Calculations on SnPTe3 (R-3) with HSE06+D3 yield a net magnetization of 0.0 μB per atom.

With r2SCAN, we obtain for CuFeGe4Li3Mn4Ni3 (P-43m) a net magnetization of 1.1 μB per atom.

Calculations on AlInMgO8Zn4 (P2/m) with r2SCAN yield a net magnetization of 0.0 μB per atom.

With optB86b-vdW, we obtain for S6SiW2 (P-3m1) a net magnetization of 0.0 μB per atom.